Simulation summary

At the HISS level, V_Mo near the a-HfO<sub>2</sub>/1L-MoS<sub>2</sub> interface (3.1 Å inside the 1L-MoS<sub>2</sub> from interface 2, site with 6 bonds to S) (remark: one site in one model; the carrier is trapped on other atoms nearby; not converged with the cell's size; the same calculation in HSE06 missed its lab check) shows an E<sub>t</sub> − E<sub>V</sub> (+1/-1, ML MoS<sub>2</sub>) of 1.14 eV and an E<sub>t</sub> − E<sub>V</sub> (-1/-2, ML MoS<sub>2</sub>) of 1.54 eV.
At the r2SCAN+rVV10 level, the H interstitial near the amorphous SiO<sub>2</sub>/monolayer MoS<sub>2</sub> interface (0.4 Å into monolayer MoS<sub>2</sub> from interface 1, bonded to 1 O in charge state +1 and to 1 S in charge state -1) (remark: one site in one model; the same calculation in HSE06 missed its lab check) shows an E<sub>t</sub> − E<sub>V</sub> (0/-1, ML MoS<sub>2</sub>) of 1.61 eV.